crystal; space group; method; max. long-lived d moment (PM state) [Bohr magnetons]; largest instantaneous d-electron local moment [Bohr magnetons]
ordered Zr0.25Ti0.75Zn2; P3m1, no. 156; PBEsol+DMFT; 1.015; 1.934